DFT results

With HSE, we obtain for NaAgCdGeSe₄ (#82) (+1% uniaxial deformation along [100], cell otherwise fixed) a computed E_gap of 1.81 eV.
Calculations on Pd₉AlIn₂ (#71) ((001)-plane biaxial strain: +0.8%) with GGA-PBEsol yield a min. optical phonon freq. at Γ (imag. as negative) of 61.82 cm⁻¹.
With GGA-PBEsol, we obtain for AgNiZn₂ (#123) a cell volume per atom of 13.3 A^3/atom.
Calculations on CuC4N2H4Cl2 (C2/m) (at 3 GPa) with r2SCAN+D3(BJ) yield a d_max from N to its first coordination shell of 1.333 Å and a (V − V0)/V0 of -9.083 %.
With LDA, we obtain for ordered Mg₀.₂₅Hg₀.₂₅Zn₀.₅Te (#115) (remark: doubtful: it includes the strain energy of another functional's geometry) a ΔHf of -0.39 eV atom⁻¹.
With HSE, we obtain for La₂GaGe₃ (#5) a computed E_gap of 0.00 eV.
Calculations on Tl₂HSBr (#99) with LDA (remark: doubtful) yield a directionally averaged long-wavelength refractive index of 2.734.
Calculations on GaNbF6 (Fm-3m) with GGA-PBEsol yield a ΔHf of -2.77 eV atom⁻¹.